Calculated properties

amorphous Ga-Zn oxide (Ga:Zn = 2:1), Ga atom (bonded to 4 O; 3.56 Å from the defect) at an O vacancy with one H 2.6 Å away (charge -1; as H on metal; the missing O was bonded to 3 Ga; the metals nearest to the vacant site are Ga at 1.4 Å, Ga at 1.6 Å, Ga at 2.2 Å, Ga at 3.4 Å and Zn at 3.4 Å) by HSE06 on r²SCAN geometries (remark: such values missed their lab check; a learned potential made the glass; metals trap two of the electrons) → C_Q(⁷¹Ga) -9.3 MHz
a-GaZnO (Ga:Zn = 5:1), Ga atom (bonded to 5 O; 3.92 Å from the defect) at an O vacancy holding two H (charge +2; as one H on metal and a hydroxyl; the missing O was bonded to 3 Ga; nearest metals Ga at 1.9 Å, Ga at 2.0 Å, Ga at 2.1 Å, Zn at 3.0 Å and Ga at 3.1 Å) by r²SCAN (remark: such values missed their lab check; a learned potential made the glass) → C_Q(⁷¹Ga) -17.0 MHz, quadrupole asymmetry parameter η 0.65
non-crystalline In–Ga–Zn oxide with [In]:[Ga]:[Zn] = 1:2:1, Ga atom (bonded to 4 O; 3.48 Å from the defect) at interstitial H (charge -1; as H on metal; nearest metals Ga at 1.5 Å, Ga at 2.6 Å, Ga at 2.8 Å, Ga at 3.4 Å and Zn at 3.4 Å) by LAK on r²SCAN geometries (remark: such values missed their lab check; a learned potential made the glass; usually not the lowest form at this charge; includes a lasting rearrangement of the glass) → C_Q(⁷¹Ga) 11.9 MHz
non-crystalline In–Ga–Zn oxide with [In]:[Ga]:[Zn] = 1:3:6, Ga atom (bonded to 4 O; 3.97 Å from the defect) at an O vacancy with one H 2.9 Å away (charge -1; as H on metal; the missing O was bonded to 1 Ga and 2 Zn; the metals nearest to the vacant site are Ga at 1.5 Å, Zn at 1.7 Å, Zn at 1.8 Å, Zn at 2.7 Å and Ga at 3.3 Å) by HSE06 on r²SCAN geometries (remark: such values missed their lab check; a learned potential made the glass; metals trap two of the electrons, and in HSE06 such forms are almost never as stable as charge +1) → C_Q(⁷¹Ga) -17.6 MHz
non-crystalline In–Ga–Zn oxide with [In]:[Ga]:[Zn] = 3:2:1, Ga atom (with a share of the trapped electrons; neighbours O at 1.83, 1.89 and 1.91 Å; nearest metal Ga at 2.44 Å; 1.66 Å from the defect) at an O vacancy (charge 0; the missing O was bonded to 2 In and 2 Ga; nearest metals Ga at 1.7 Å, Ga at 1.8 Å, In at 2.0 Å, In at 2.4 Å and In at 3.5 Å) by HSE06 on r²SCAN geometries (remark: such values missed their lab check; a learned potential made the glass; includes a lasting rearrangement of the glass) → C_Q(⁷¹Ga) 21.3 MHz, quadrupole asymmetry parameter η 0.19
a-GaZnO (Ga:Zn = 1:1), Ga atom (bonded to 5 O at 1.81 to 2.02 Å), defect-free quenched configuration #3 by HSE06 on r²SCAN geometries (remark: such values missed their lab check; a learned potential made the glass) → C_Q(⁷¹Ga) -16.6 MHz
a-InGaO (In:Ga = 1:2), Ga atom (bonded to 4 O; 3.67 Å from the defect) at interstitial H (charge -1; as a hydroxyl; nearest metals Ga at 2.5 Å, Ga at 2.5 Å, Ga at 2.5 Å, Ga at 2.6 Å and In at 2.8 Å) by r²SCAN (remark: such values missed their lab check; a learned potential made the glass; metals trap two of the electrons, and in HSE06 such forms are almost never as stable as charge +1; includes a lasting rearrangement of the glass) → C_Q(⁷¹Ga) 14.5 MHz, quadrupole asymmetry parameter η 0.12
non-crystalline In–Ga–Zn oxide with [In]:[Ga]:[Zn] = 1:4:1, Ga atom (bonded to 5 O; to 6 O without the defect; 1.99 Å from the defect) at an O vacancy (charge 0; the missing O was bonded to 1 In and 3 Ga; nearest metals Ga at 1.5 Å, Ga at 2.0 Å, Ga at 2.4 Å, In at 2.5 Å and Ga at 3.2 Å) by LAK on r²SCAN geometries (remark: such values missed their lab check; a learned potential made the glass) → C_Q(⁷¹Ga) -14.5 MHz
a-InGaO (In:Ga = 1:5), Ga atom (bonded to 5 O at 1.87 to 2.11 Å), defect-free quenched configuration #5 by HSE06 on r²SCAN geometries (remark: such values missed their lab check; a learned potential made the glass; the sign means little, as η is near 1) → C_Q(⁷¹Ga) 14.5 MHz
non-crystalline In–Ga–Zn oxide with [In]:[Ga]:[Zn] = 2:3:1, Ga atom (bonded to 5 O at 1.85 to 2.33 Å), defect-free quenched configuration #4 by r²SCAN (remark: such values missed their lab check; a learned potential made the glass; the sign means little, as η is near 1) → C_Q(⁷¹Ga) -15.9 MHz, quadrupole asymmetry parameter η 0.92
InGaZnO4 (amorphous, low density, 5.24 g/cm³), Ga atom (bonded to 4 O; 2.89 Å from the defect) at interstitial H (charge +1; as a hydroxyl; nearest metals Zn at 2.4 Å, Zn at 2.4 Å, Zn at 2.7 Å, In at 2.8 Å and Ga at 2.9 Å) by r²SCAN (remark: such values missed their lab check; a learned potential made the glass; includes a lasting rearrangement of the glass) → C_Q(⁷¹Ga) 17.5 MHz, quadrupole asymmetry parameter η 0.56
a-GaZnO (Ga:Zn = 1:2), Ga atom (bonded to 4 O; 3.10 Å from the defect) at an O vacancy (charge +2; the missing O was bonded to 1 Ga and 2 Zn; nearest metals Zn at 1.8 Å, Ga at 1.9 Å, Zn at 2.2 Å, Ga at 3.1 Å and Zn at 3.4 Å) by HSE06 on r²SCAN geometries (remark: such values missed their lab check; a learned potential made the glass; includes a lasting rearrangement of the glass; the sign means little, as η is near 1) → C_Q(⁷¹Ga) 16.0 MHz